First-principles data

BiTaC2 [P63mc]; PBE+D3(BJ); formation energy per atom 0.79 eV/atom
Mg2TiSiO6 [R3]; LDA (remark: doubtful: it includes the strain energy of another functional's geometry); formation energy per atom -3.17 eV/atom
WSSe, freestanding sheet; GGA-PBEsol; formation energy per atom -0.74 eV/atom
Pb6ZnTe7 [R-3m]; r²SCAN (remark: doubtful: it includes the strain energy of another functional's geometry); formation energy per atom -0.44 eV/atom
WMn [Cmmm]; PW91 (remark: doubtful: it includes the strain energy of another functional's geometry); formation energy per atom 0.13 eV/atom
H2HgGeO4 [Pmc21]; SCAN (remark: doubtful: it includes the strain energy of another functional's geometry); formation energy per atom -1.09 eV/atom
TiWNb3Ru5 [Pm]; GGA-PBEsol (remark: doubtful: it includes the strain energy of another functional's geometry); formation energy per atom -0.22 eV/atom
WMoGeSi3 [Amm2]; GGA-PBE (remark: doubtful: it includes the strain energy of another functional's geometry); formation energy per atom -0.24 eV/atom
A15 V3Si [Pm-3n]; TPSS (remark: doubtful: it includes the strain energy of another functional's geometry); formation energy per atom -0.50 eV/atom; vs measured: formation enthalpy = -36 kcal/mol (298 K)
In5N2Sb2As [C2]; GGA-PBEsol; formation energy per atom 0.06 eV/atom
WHfS3Te [P3m1]; PET-OMat-S (machine-learned potential) (remark: doubtful: it includes the strain energy of another functional's geometry); formation energy per atom -0.80 eV/atom
Ba2ZrHfO6 [P4/mmm]; MACE-MPA-0 (machine-learned potential); formation energy per atom -3.45 eV/atom
W2ReO9 [Cmmm]; GGA-PBEsol; formation energy per atom -2.00 eV/atom
KCr3Mn4O12 [Im-3]; PBE+U; formation energy per atom -1.94 eV/atom
GeSb2Se4 [I-4m2]; r2SCAN+SOC (remark: doubtful: it includes the strain energy of another functional's geometry); formation energy per atom -0.14 eV/atom
HfTi2MoSi4 [Pmmm]; optB86b-vdW (remark: doubtful: it includes the strain energy of another functional's geometry); formation energy per atom -0.39 eV/atom
Ba2TiPbO6 [P4/mmm]; revPBE (remark: doubtful: it includes the strain energy of another functional's geometry); formation energy per atom -2.17 eV/atom
Li2C3 [C2/m]; rev-vdW-DF2 (remark: doubtful: it includes the strain energy of another functional's geometry); formation energy per atom 0.25 eV/atom
PbGe [F-43m]; PET-MAD-S 1.6 (machine-learned potential); formation energy per atom 0.23 eV/atom
Hf3MoSi4 [Pm]; GGA-PBE; formation energy per atom -0.63 eV/atom
Mg3Sb2 (magnesium antimonide) [Pn-3m]; GGA-PBEsol; formation energy per atom -0.25 eV/atom; vs measured: Mg3Sb2 (P-3m1): formation enthalpy = -68.1 kcal/mol, or -0.591 eV/atom
Sc3TaO7 [C2221]; r2SCAN+rVV10 (remark: doubtful: it includes the strain energy of another functional's geometry); formation energy per atom -3.65 eV/atom
trechmannite (AgAsS2); GGA-PBE (remark: doubtful: it includes the strain energy of another functional's geometry); formation energy per atom -0.11 eV/atom
RuNi3Si8 [P4/mmm]; GGA-PBEsol; formation energy per atom -0.46 eV/atom
ordered In0.25Ga0.75Te [P3m1]; PBE+D3(BJ); formation energy per atom -0.29 eV/atom
CdInAlO4 [Imma]; PBE+D3(BJ) (remark: doubtful: it includes the strain energy of another functional's geometry); formation energy per atom -1.94 eV/atom
ordered Cd0.5Zn0.5O [P-4m2]; LDA; formation energy per atom -1.34 eV/atom
In2GaAlS6 [R3], R3 order with 50% unlike pairs; GGA-PBEsol; formation energy per atom -0.69 eV/atom
BaFe2ZrO6 [P4/mmm]; BLYP (remark: doubtful: it includes the strain energy of another functional's geometry); formation energy per atom -2.05 eV/atom
LuCuS2 [P3m1]; PET-OMAD-S (machine-learned potential); formation energy per atom -1.30 eV/atom
half-Heusler TiCoAs; GGA-PBEsol; formation energy per atom -0.91 eV/atom
CsAlSiO4 [Pnc2]; SevenNet-l3i5 (machine-learned potential); formation energy per atom -2.71 eV/atom